Computed values

We ran transition-state theory on r2SCAN+rVV10 on the reaction Mo(cht)(CO)3 → Mo(cht)(CO)2* + CO (Mo(cht)(CO)3 = tricarbonyl(cycloheptatriene)molybdenum) at a full inhibitor layer of butanal (bound by butanal → C4H8O*; 0.9 per nm²) on a-Si3N4 with 4.3 NH2/nm² and 4.3 NH/nm² (1.16 nm² periodic slab, gas held at 10 Pa) (remark: not checked against measurements; an unconfirmed saddle; its edge-sharing tetrahedra may be unusually reactive; one patch of a glass that a learned potential made; the slab has a lower form; with estimated vibrations) and found that its log10 of the net rate per site in s⁻¹, ignoring competing reactions (150 °C) is -7.9, its log10 of the net rate per site in s⁻¹, ignoring competing reactions (250 °C) is -6.7 and its log10 of the net rate per site in s⁻¹, ignoring competing reactions (350 °C) is -5.9.
When the reaction Hf(NEtMe)4 → Hf(NEtMe)3* + NEtMe* (Hf(NEtMe)4 = tetrakis(ethylmethylamido)hafnium) on bare amorphous HfO2 (1.19 nm² cell, gas at 10 Pa) is calculated with transition-state theory on HSE06-D3(BJ)//r2SCAN+rVV10 (remark: r2SCAN+rVV10 missed its lab check on sticking probabilities; crowded by its periodic images; one patch of a glass that a learned potential made; the adsorbed molecule has a nearly broken bond), the log10 of the net rate per site in s⁻¹, ignoring competing reactions (150 °C) is 4.1, the log10 of the net rate per site in s⁻¹, ignoring competing reactions (250 °C) is 4.1, the log10 of the net rate per site in s⁻¹, ignoring competing reactions (350 °C) is 4.0 and the log10 of the net rate per site in s⁻¹, ignoring competing reactions (450 °C) is 4.0.
We ran transition-state theory on r2SCAN+rVV10 on the reaction O-[C5H15N2Si]* + Ru(EtCp)2 → O-Ru(EtCp)* + [C5H15N2Si]EtCp (Ru(EtCp)2 = bis(ethylcyclopentadienyl)ruthenium) at a full inhibitor layer of tris(dimethylamino)(methyl)silane (bound by SiMe(NMe2)3 + H* → SiC5H15N2* + C2H7N; 0.7 per nm²) on SiOCH model surface of methylated a-SiO2 (2.8 Si-CH3/nm², 1.4 OH/nm²) (1.45 nm² periodic slab, gas held at 10 Pa) (remark: not checked against measurements; from a constrained structure, not a true saddle; one patch of a glass that a learned potential made; the final products' energy is unknown; the slab may have a lower form; with estimated vibrations) and found that its log10 of the net rate per site in s⁻¹, ignoring competing reactions (150 °C) is -43.0, its log10 of the net rate per site in s⁻¹, ignoring competing reactions (250 °C) is -35.0 and its log10 of the net rate per site in s⁻¹, ignoring competing reactions (350 °C) is -29.6.
When the reaction Ru(PhEt)(Et-chd) → Ru(PhEt)* + Et-chd* (Ru(PhEt)(Et-chd) = (1-ethyl-1,4-cyclohexadiene)(ethylbenzene)ruthenium) at a full inhibitor layer of 3-hexyne (bound by hexyne → C6H9* + ½ H2; 3.2 per nm²) on clean (0001) surface of ruthenium (1.57 nm² periodic slab, gas held at 10 Pa) is calculated with transition-state theory on rev-vdW-DF2//r2SCAN+rVV10 (remark: not checked against measurements; a structure isn't fully relaxed; from a constrained structure, not a true saddle; its electronic state is in doubt; the final products' energy is unknown; the inhibitors move aside, over an unknown barrier; with estimated vibrations), the log10 of the net rate per site in s⁻¹, ignoring competing reactions (150 °C) is -89.8, the log10 of the net rate per site in s⁻¹, ignoring competing reactions (250 °C) is -72.7 and the log10 of the net rate per site in s⁻¹, ignoring competing reactions (350 °C) is -61.0.